Calculated properties

| compound | symmetry | case | functional | remark | result |
|---|---|---|---|---|---|
| hexagonal intermetallic EuCuBi | P6_3/mmc, #194 | - | HSE06 hybrid DFT | doubtful: it includes the strain energy of another functional's geometry | formation energy -0.67 eV per atom |
| rhombohedral magnesium manganese tin oxide (MgMnSn2O6) | R3, #146 | - | r2SCAN meta-GGA | - | electron effective mass 0.28 electron masses |
| tetragonal lithium zinc oxide (Li10Zn4O9) | P4_2/nmc, #137 | +1% biaxial strain in the (001) plane | r2SCAN meta-GGA | - | electron effective mass 0.52 electron masses |
| trigonal S2 Se4 W3 | P3m1, #156 | +0.5% uniaxial strain along [11-20] | r2SCAN+rVV10 | - | volume 20.4 Å³ per atom |
| W6Si3C2N | P2 | -0.5% biaxial strain in the (001) plane | DFT-LDA | - | density of states within about 0.4 eV of the Fermi level 0.485 states/eV per atom |
| Fe3Co4Ge | P4/mmm | - | PBEsol+SOC | - | density of states within about 0.2 eV of the Fermi level 0.786 states/eV per atom; largest spin moment on one atom 2.763 μB; largest orbital moment on one atom, in size 0.070 μB |
| orthorhombic barium nickel silver oxide (Ba4NiAgO8) | Cmmm, #65 | - | r2SCAN meta-GGA | - | volume 15.4 Å³ per atom |
| rhombohedral intermetallic PdInSn | R3m, #160 | - | revTPSS | - | density of states within about 0.2 eV of the Fermi level 0.451 states/eV per atom; mean Fermi velocity 7.392 10⁵ m/s |